Computed values

amorphous InGaZnO4 (cooled at 270 K/ps), O atom (bonded to 1 Ga and 2 Zn; 3.19 Å from the defect) at an O vacancy (charge 0; the missing O was bonded to 2 In and 2 Zn; nearest metals In at 1.4 Å, Zn at 2.0 Å, Zn at 2.0 Å, Zn at 3.3 Å and Ga at 3.3 Å)
functional: HSE06 on r²SCAN geometries
remark: such values missed their lab check; a learned potential made the glass; the structure isn't a minimum in HSE06; includes a lasting rearrangement of the glass
¹⁷O quadrupole coupling C_Q (eQV_zz/h): 5.85 MHz